Calculated properties

Formula	Symmetry	Case	Method	Result
monoclinic GaAlO3(001)	-	11.0 Å film	LDA	electron affinity 5.54 eV
L12 LaPb3	Pm-3m	(111) surface, 8.6 Å film	PBE	mean distance to the nearest neighbour 3.442 Å; distance between the film's outermost nuclei 5.903 Å; shortest distance between two atoms 3.348 Å
ZnSn2O5	Cmcm, #63	-	PBEsol	lattice constant a 3.952 Å; lattice constant b 10.38 Å; lattice constant c 10.28 Å; density 6.028 g/cm³; mean distance to the nearest neighbour 2.015 Å; shortest distance between two atoms 1.958 Å
In3AlGa2P3As3	Cm, #8	-	GFN1-xTB (tight binding)	shear modulus (Hill average) 24.84 GPa; Young's modulus (Hill average) 65.88 GPa; highest zone-centre vibration of the computed cell 378.9 cm⁻¹; energy of mixing from InAlPAs and InGaPAs in the R3m structure -14.80 meV/atom